First-principles data

[HSE06] InGaZnO4 [P2/m], Tc on Ga's site, Ga and Zn ordered in rows, charge +2, spin 1, about Cs symmetry, nucleus: O with 1 Tc at 1.94 Å and 3 In at 2.25 to 2.31 Å, 1.94 Å from the atom with the most spin: ¹⁷O HFC principal value Aii (lowest in magnitude) = -5.97 MHz, oxygen-17 hyperfine interaction tensor eigenvalue with the middle absolute value = 6.88 MHz, oxygen-17 hyperfine interaction tensor eigenvalue farthest from zero = -7.66 MHz, A_iso^core(¹⁷O) = 5.95 MHz
[HSE06] α-quartz silica [P3221], vanadium on the silicon site (remark: this method missed its lab check on levels): ZPL for capture of a valence-band hole (initial charge state -1) = 4.87 eV, reorganisation energy λ for hole capture by a centre of charge -1 = 1.19 eV, avg. phonon energy (h⁺ capture at q = -1) = 111 meV, lower bound on the Huang–Rhys factor S for hole capture in charge state -1 = 10.6, classical activation barrier to radiationless hole capture at a centre of charge -1 = 2.86 eV, emission maximum assuming radiative hole capture by a center of charge -1 = 3.68 eV
[rev-vdW-DF2//r²SCAN+rVV10] atomic fluorine adsorbate on unpassivated InP(110), coverage 0.68 per nm² (remark: the same calculation in r2SCAN+rVV10 missed its lab check): adsorption energy E_ads (negative = exothermic) = -3.50 eV, adsorption energy per half F2 molecule consumed, free F2 as reference = -2.32 eV
[rev-vdW-DF2//r²SCAN+rVV10] HfF4(100), reaction Hf(hfac)3* + F* + Hhfac(g) → Hf(hfac)4* + HF(g) at a top Hf atom (originally bonded to 6 F), 1.52 nm² cell (remark: not checked against measurements; a state may be metastable; crowded by its periodic images): energy change on ligand uptake = 1.03 eV